Crystal & Symmetry & Case & Functional & Typical d$_{NN}$(Ge–Ge) [Å] & Typical interatomic distance from germanium to the closest aluminum atom [Å] & Typical interatomic distance from germanium to the closest nickel atom [Å] & Typical d$_{NN}$(Al–Al) [Å] & Typical interatomic distance from aluminum to the closest nickel atom [Å] & Typical d$_{NN}$(Ni–Ni) [Å] \\
\hline
cubic AlNi & Pm$\bar{3}$m, cubic & randomly distributed substitutional Ge on Al sites, Al-site fraction 12%, overall site fraction 6.1/100 & PBEsol & 3.68 & 2.86 & 2.44 & 2.84 & 2.47 & 2.84 \\